DFT results

According to DFT (r2SCAN), orthorhombic CuScSn2S5 in Cmc21, no. 36 has a K_0 of 52 GPa. At the DFT (r2SCAN) level, Ba2SrGe6 in Immm shows a K_0 of 36 GPa. According to DFT (r2SCAN), monoclinic Eu3Al2Ge4 in C2/m, no. 12 has a K_0 of 56 GPa. At the DFT (r2SCAN) level, orthorhombic Y2Pt2Ga in Immm, no. 71 shows a K_0 of 123 GPa. According to DFT (r2SCAN), rhombohedral Rb2Zr(IO3)6 in R-3, no. 148 has a K_0 of 26 GPa. According to DFT (r2SCAN), tetragonal YZnSbO in P4/nmm, no. 129 has a K_0 of 74 GPa. At the r2SCAN+rVV10 level, triclinic ScSe2 in P-1, no. 2 shows a K_0 of 33 GPa. According to r2SCAN+rVV10, orthorhombic Sb(TeO3)Cl in Pnma, no. 62 has a K_0 of 35 GPa. According to r2SCAN+U, orthorhombic Na2MnCl4 in Pbam, no. 55 has a K_0 of 30 GPa. At the DFT (r2SCAN) level, orthorhombic Cu2HgGeTe2S2 in Fmm2, no. 42 shows a K_0 of 58 GPa. At the DFT (r2SCAN) level, hexagonal SrRh2Ir3 in P6/mmm, no. 191 shows a K_0 of 202 GPa. According to r2SCAN+U, monoclinic MnV4O12 in C2, no. 5 has a K_0 of 57 GPa. At the DFT (r2SCAN) level, tetragonal RbAcTa2O7 in P4/mmm, no. 123 shows a K_0 of 88 GPa. At the DFT (r2SCAN) level, orthorhombic MgIrZn in Imma, no. 74 shows a K_0 of 141 GPa. At the DFT (r2SCAN) level, Sc2FeIr5B2 in P4/mbm shows a K_0 of 251 GPa. According to DFT (r2SCAN), trigonal YbZn2P2 in P-3m1, no. 164 has a K_0 of 78 GPa.